1. amorphous InGaZnO4, O atom (bonded to 2 In, 1 Ga and 1 Zn; 3.38 Å from the defect) at interstitial H (charge -1; as a hydroxyl; nearest metals Zn at 2.2 Å, Zn at 2.4 Å, In at 2.8 Å, Ga at 2.9 Å and Zn at 3.1 Å): DFT (r2SCAN) (remark: not checked against measurements; a learned potential made the glass; metals trap two of the electrons, and in HSE06 such forms are almost never as stable as charge +1; includes a lasting rearrangement of the glass; without the cell's charged background, about 0.2 eV higher per unit of positive charge; with the core hole its sign may differ) ΔEB(O 1s, initial state) with respect to the pristine-film O average 0.41 eV, initial-state O 1s core-level binding energy shift relative to the same atom in the defect-free structure 0.12 eV